DFT results

compound & functional & remark & result \\
\hline
bilayer TaIrTe4 & r2SCAN+rVV10 & this method failed a lab check: work of separation & work of adhesion 0.355 J/m^2 \\
I4/mcm Nb5Si3(110) on Ima2 Ca2Al2O5(010) & r2SCAN+rVV10 & this method failed a lab check: work of separation & interfacial work of separation 2.18 J/m^2 \\
Cr(110) deposited on PbWO4(101) (scheelite type) & r2SCAN+rVV10 & this method failed a lab check: a work of adhesion's change between two substrates & interfacial work of separation 1.25 J/m^2; metal–substrate work of adhesion W_a (not exceeding 2σ_metal) 1.25 J/m^2; angle of contact 127 degrees \\
tetragonal HgCdTe2(100) [zincblende (110)] on cubic RbAu(110) & r2SCAN+rVV10 & - & interfacial work of separation 0.54 J/m^2; minimum atom–atom distance between film and substrate 2.70 Å; interface dipole potential step ΔV 1.97 eV \\
trigonal SrMg2N2(10-11) on tetragonal AgYTe2(001) & r2SCAN+rVV10 & - & interfacial work of separation 0.65 J/m^2; minimum atom–atom distance between film and substrate 2.12 Å; interface dipole potential step ΔV -1.28 eV \\
1T'-MoTe2(001) on tetragonal BaNb7O9(001) & r2SCAN+rVV10 & - & interfacial work of separation 0.79 J/m^2; minimum atom–atom distance between film and substrate 3.43 Å; CPD 3.44 eV \\
Pm-3m YAg(110) on Pm-3m NbRh3(100) & r2SCAN+rVV10 & - & interfacial work of separation 3.77 J/m^2; minimum atom–atom distance between film and substrate 2.54 Å; CPD -1.20 eV \\
Cu(111) deposited on WO3(−101) (monoclinic tungsten trioxide type) & r2SCAN+rVV10 & this method failed a lab check: a work of adhesion's change between two substrates & interfacial work of separation 0.72 J/m^2; metal–substrate work of adhesion W_a (not exceeding 2σ_metal) 0.72 J/m^2; angle of contact 128 degrees \\